DFT results

* Y2Sc3N5 in C2/m, +3% biaxial strain in the (100) plane, other dimensions held: DFT (r2SCAN) strain-induced change in total energy 30.63 meV atom⁻¹, average in-plane stress (tensile positive) 12.26 GPa